{"compound": "Hf1 Pt10 Ta1", "space_group": "No. 12", "system": "-3% (001) biaxial strain, out-of-plane dimension fixed", "method": "CHGNet 0.3.0 (machine-learned potential)", "E_strain [meV atom⁻¹]": 46.56, "average in-plane normal stress (+ tensile, − compressive) [GPa]": -16.71}
{"compound": "Rb2AcYS4", "space_group": "P2/m", "system": "on the lattice of Rb2AcYSe4", "method": "TPSSh", "calculated Eg^dir [eV]": 3.455}
{"compound": "Au2ZnGa2", "space_group": "P-3m1", "system": "on the lattice of Pt2ZnGa2", "method": "DFT-PBEsol", "mean density of states in a window of roughly ±0.2 eV centred on EF [states/eV per atom]": 0.263, "direction-averaged Drude plasma frequency [eV]": 6.564, "basal-plane Drude plasma energy ħω_p [eV]": 6.586, "intraband plasma frequency ωp (E ∥ c) [eV]": 6.519, "direction-averaged ρλ [10⁻¹⁶ Ω m²]": 11.97, "resistivity–mean free path product in the basal plane [10⁻¹⁶ Ω m²]": 12.42}
{"compound": "Ge3 Hg4 Si1", "space_group": "No. 160", "method": "r2SCAN+SOC", "formation energy [eV/atom]": 0.3}
{"compound": "Al3 La1 Pt4", "space_group": "No. 166", "system": "(11-20) biaxial strain, ε = +0.75%", "method": "DFT-HSE06", "volume per atom [A^3/atom]": 18}
{"compound": "Ge1 Si5 Sn2", "space_group": "No. 111", "method": "HISS", "polycrystalline shear wave velocity [km s⁻¹]": 3.798, "Debye characteristic temperature from elastic data [K]": 437.2}
{"compound": "As3 Cu1 Ti2", "space_group": "No. 115", "method": "r2SCAN+SOC", "mean density of states in a window of roughly ±0.2 eV centred on EF [states/eV per atom]": 0.507}
{"compound": "In2BiSbS2", "space_group": "Cm", "method": "r2SCAN+rVV10", "mixing enthalpy with respect to C2/m InSbS and C2/m InBiS [meV atom⁻¹]": -0.190}
{"compound": "Cd1 K1 Na1 Se2", "space_group": "No. 119", "method": "DD-r2SCANH+SOC", "calculated VBM–CBM gap [eV]": 2.6}
{"compound": "Al5C3N", "space_group": "P63mc", "method": "DFT-HSE06", "calculated Eg^dir [eV]": 2.561}
{"compound": "Cu1 La1 Ni1 Y1", "space_group": "No. 38", "method": "DFT-PBEsol", "vL (polycrystal) [km s⁻¹]": 3.661, "polycrystalline shear wave velocity [km s⁻¹]": 1.689, "Debye characteristic temperature from elastic data [K]": 204.0}
{"compound": "NbPt", "space_group": "P4/mmm", "system": "on the lattice of NbRh", "method": "DFT-r2SCAN", "lowest zone-center optical phonon frequency (negative if imaginary) [cm^-1]": 163.2}
{"compound": "B20 NiSi", "space_group": "P213", "system": "-2.4% uniaxial strain along [111]", "method": "AM05", "mean density of states in a window of roughly ±0.2 eV centred on EF [states/eV per atom]": 0.323, "E_strain [meV atom⁻¹]": 4.262, "uniaxial tensile stress (negative in compression) [GPa]": -4.786}
{"compound": "K2 Pb2 Se3", "space_group": "No. 12", "method": "DFT-PBEsol", "GH [GPa]": 7.73, "aggregate Young's modulus Y (VRH) [GPa]": 20.50, "polycrystalline Poisson's ratio ν (Hill average)": 0.327, "vL (polycrystal) [km s⁻¹]": 2.511, "polycrystalline shear wave velocity [km s⁻¹]": 1.274}
{"compound": "Zr2NiAs4", "space_group": "P-4m2", "method": "DFT-HSE06", "volume per atom [A^3/atom]": 18}
{"compound": "Ag1 Al1 Cu1 Zn1", "space_group": "No. 216", "method": "DFT (LDA)", "formation energy [eV/atom]": -0.1}